Computed values

## monoclinic La2InGaO6 (space group C2/m)
rVV10 results
remark: doubtful: it includes the strain energy of another functional's geometry
mixing energy relative to LaInO3 and LaGaO3 in the Imma structure: 11.10 meV atom⁻¹

## trigonal RbAg2FeV2O8 (space group P-3), point defect Fe_i (q = 0), simulation box of 42 atoms
r2SCAN+rVV10 results
remark: not the ground state
net spin magnetic moment per cell: 17 μ_B
largest on-site spin moment: 3.836 μ_B

## NiB4 (space group R-3m)
DFT-r2SCAN results
electronic density of states near the Fermi level (within about 0.4 eV): 0.164 states/eV per atom

## rhombohedral Mg2Sc2Ag3 (space group R-3m)
vdW-DF results
electronic density of states near the Fermi level (within about 0.2 eV): 0.560 states/eV per atom